Computed values

Measurements on ZnS (P63mc) find a band gap of 3.85 eV (4H). According to WC, 4H-ZnS (P63mc) has a calculated smallest valence-to-conduction band gap at the same k-point of 2.014 eV.

According to HSE06 hybrid DFT, CsRbAg2Se2 (P4mm) (remark: doubtful: it includes the strain energy of another functional's geometry) has a ΔE$_f$ of -0.75 eV/atom.

According to HSE06 hybrid DFT, monoclinic Hg$_4$PbTe$_3$Se$_2$ (C2/m, No. 12) has a ΔE$_f$ of -0.15 eV/atom.

According to r2SCAN meta-GGA, PdPbF6 (R-3) (remark: doubtful: two programs disagree under PBEsol) has a volume per atom of 15.4 Å^3/atom.